First-principles data

Sr2CuTaO6 [Fm-3m]
functional: r2SCAN+U
calculated density: 7.01 g/cm3
energy above the convex hull of competing phases: 28 meV/atom

Rh2SbTe6 [Pm]
functional: r2SCAN+rVV10
calculated density: 7.60 g/cm3
energy above the convex hull of competing phases: 55 meV/atom
cohesive energy: 3.59 eV per atom
DOS at the Fermi level: 0.41 per eV per atom

AcMgAgBiAs [P3m1]
functional: r2SCAN+rVV10
calculated density: 7.62 g/cm3
energy above the convex hull of competing phases: 60 meV/atom
cohesive energy: 3.68 eV per atom

Mn3OsIr8B4 [R3m]
functional: DFT (r2SCAN)
calculated density: 16.23 g/cm3
energy above the convex hull of competing phases: 84 meV/atom
cohesive energy: 6.48 eV per atom
DOS at the Fermi level: 0.44 per eV per atom

MnNiCu2Al2 [P4/mmm]
functional: DFT (r2SCAN)
calculated density: 6.48 g/cm3
cohesive energy: 4.15 eV per atom
DOS at the Fermi level: 0.322 per eV per atom

Ca2CuSe3 [C2/m]
functional: DFT (r2SCAN)
calculated density: 4.38 g/cm3
energy above the convex hull of competing phases: 126 meV/atom
cohesive energy: 4.10 eV per atom

LiLuScTaO6 [R3]
functional: DFT (r2SCAN)
calculated density: 7.06 g/cm3
energy above the convex hull of competing phases: 61 meV/atom
cohesive energy: 6.85 eV per atom

Hf2VN4 [Pnma]
functional: DFT (r2SCAN)
calculated density: 10.12 g/cm3
energy above the convex hull of competing phases: 176 meV/atom
cohesive energy: 6.68 eV per atom

Zr3Be3Si2B [P-62m]
functional: DFT (r2SCAN)
calculated density: 4.98 g/cm3
cohesive energy: 5.63 eV per atom
DOS at the Fermi level: 0.228 per eV per atom

Nb4Si [C2/m]
functional: DFT (r2SCAN)
calculated density: 7.73 g/cm3
energy above the convex hull of competing phases: 66 meV/atom
cohesive energy: 6.41 eV per atom
DOS at the Fermi level: 0.73 per eV per atom
measured: Nb4Si (phase not stated): density = 8.01 g/cm³ (pycnometric)

Ti6W7S26 [Cm], spin-unpolarized
functional: r2SCAN+rVV10
calculated density: 5.49 g/cm3
cohesive energy: 5.47 eV per atom
DOS at the Fermi level: 0.132 per eV per atom

SrCaAu2As2 [P-3m1]
functional: r2SCAN+rVV10
calculated density: 8.04 g/cm3
energy above the convex hull of competing phases: -2 meV/atom
cohesive energy: 4.00 eV per atom
DOS at the Fermi level: 0.03 per eV per atom

Au2Ir2Te5 [P21/m]
functional: r2SCAN+rVV10
calculated density: 10.99 g/cm3
energy above the convex hull of competing phases: 57 meV/atom
cohesive energy: 4.12 eV per atom
DOS at the Fermi level: 0.40 per eV per atom

LaMnFeCrN4 [P21/c]
functional: DFT (r2SCAN)
calculated density: 6.06 g/cm3
energy above the convex hull of competing phases: 67 meV/atom
cohesive energy: 5.11 eV per atom
DOS at the Fermi level: 0.10 per eV per atom

monoclinic vanadium dioxide [P21/c], spin-unpolarized
functional: r2SCAN+U+rVV10
calculated density: 4.77 g/cm3
measured: VO2 (P21/c): density = 4.65 g/cm³

Li2MnNb2O5 [R3m]
functional: hybrid DFT (HSE06)
calculated density: 5.58 g/cm3
energy above the convex hull of competing phases: 54 meV/atom